First-principles data

Crystal & System & Functional & Remark & Exit angle of the scattered Ar from the surface normal [degrees] & Change in flight direction of the Ar projectile on reflection [degrees] \\
\hline
fluorinated monoclinic HfO2(-111), with 18.3 F per nm², after adding 6.1 HF per nm² & one impact of a neutral 25 eV Ar atom, incident along the normal, on a line that passes 1.12 Å from H 2.2 Å below the top and 0.58 Å from O 2.9 Å below the top, slab at 0 K & r2SCAN molecular dynamics & not checked against measurements; one trajectory, not a mean & 36 & 144 \\